DFT results

Formula, Symmetry, Theory, Remark, Mixing energy relative to AlB2 and TaB2 in the P6/mmm structure [meV/atom]
TaAl2B6, R-3m, DFT-PBE, doubtful: the cell and its end members may not have kept one structure, 24.76